When orthorhombic BaCoOS (space group Cmcm) is calculated with DFT-r2SCAN, the barium electric field gradient (Vzz) is -6.04 ×10²¹ V/m², the ηQ(Ba) is 0.22, the Ba NQCC (absolute value) is 34.5 MHz, the highest ν_NQR(Ba) is 17.4 MHz, the cobalt electric field gradient (Vzz) is -2.77 ×10²¹ V/m² and the ηQ(Co) is 0.10.
We ran r²SCAN+rVV10 on Sr2TeSe (space group P4/mmm) and found that its tellurium electric field gradient (Vzz) is 0.073 ×10²¹ V/m², its ηQ(Te) is 0.00, its selenium electric field gradient (Vzz) is -0.016 ×10²¹ V/m² and its ηQ(Se) is 0.00.
When rhombohedral Ba2La2MnW2O12 (space group R-3m) is calculated with r²SCAN+U, the tungsten electric field gradient (Vzz) is 15.5 ×10²¹ V/m² and the ηQ(W) is 0.00.
We ran DFT-r2SCAN on orthorhombic Rb4PbO3 (space group Pbca) and found that its lead electric field gradient (Vzz) is -25.9 ×10²¹ V/m² and its ηQ(Pb) is 0.10.